1. K1 Li1 O6 Ta2 (Pmm2), uniaxial [010] strain of +1.6%: PBE energy difference ΔE with respect to the unstrained lattice 3.033 meV atom⁻¹, σ_uniaxial (tensile > 0) 4.869 GPa
2. Ag1 Pb3 (I4/mmm), -0.75% isotropic strain within the (100) plane: PET-OMat-S (machine-learned potential) energy difference ΔE with respect to the unstrained lattice 0.081 meV atom⁻¹, mean in-plane stress (negative in compression) -0.055 GPa
3. Hf1 O2 (P42/nmc), -1% isotropic strain within the (001) plane: PET-MAD-S 1.6+D3(BJ) (machine-learned potential) energy difference ΔE with respect to the unstrained lattice 4.289 meV atom⁻¹, mean in-plane stress (negative in compression) -6.337 GPa
4. ordered Hg0.5Zn0.5S (P3m1), +2% axial strain along [11-20] at fixed cross-section: Stillinger-Weber (force field) energy difference ΔE with respect to the unstrained lattice 3.541 meV atom⁻¹, σ_uniaxial (tensile > 0) 2.515 GPa